Simulation summary

| Crystal | Space group | System | Theory | Remark | ⁹¹Zr Fermi contact term A$_{iso}$ [MHz] |
|---|---|---|---|---|---|
| monoclinic ZrO$_{2}$ | P2$_{1}$/c | hydrogen interstitial defect, charge 0, spin 1/2, about C1 symmetry, nucleus: Zr with 7 O at 2.05 to 2.29 Å, 3.32 Å from the atom with the most spin | r2SCAN on HSE06 geometries | hardly checked against measurements for such a metal; this charge is never the stable one; much of the isotropic part may be the PAW potential's error; the isotropic part is numerically unsure by about 3 MHz; the orbital term is left out, and may be large; the isotropic part lacks core polarization; in a test radical the isotropic part was over 25% off the all-electron value | 9.94 |
| ordered Hf$_{0.5}$Zr$_{0.5}$O$_{2}$ | Pc | vacancy–vacancy complex (V$_\text{Hf}$–V$_\text{O}$), polar orthorhombic phase, Hf and Zr in alternate (001) planes, charge -1, spin 1/2, on the O site with 2 Hf and 1 Zr at a mean 2.11 Å, about C1 symmetry, nucleus: Zr with 7 O at 2.04 to 2.29 Å, 2.1 Å from the atom with the most spin | r2SCAN on HSE06 geometries | this charge is never the stable one; the isotropic part is numerically unsure by about 3 MHz; the isotropic part lacks core polarization; in a test radical the isotropic part was over 25% off the all-electron value | 12.1 |